Computed values

Q: What does r2SCAN molecular dynamics give for the recoil ejection of SiI from the surface of H-passivated Si(100)-2×1 (one H on every dimer atom) after H-to-I exchange at an areal density of 1.7 nm⁻² (SiI with 3 Si-Si bonds to the surface given a translational kick straight out along the normal, its Si starting 2.28 Å under the highest atom, in a 1.18 nm² cell at 0 K) (remark: not checked against measurements)?
A: The estimated kinetic energy remaining in the outward motion of Si once free of the surface, given a recoil of 31.24 eV is 0.31 eV.